First-principles data

Cu2VTeS3 [Cm, #8], (001) in-plane biaxial strain of +0.75% by vdW-DF-cx → cell volume per atom 21.8 Å^3/atom
intermetallic Ti2AgAl3 [P3m1, #156] by MS-PBEl → N(E) within ~0.2 eV of EF 0.637 states/eV per atom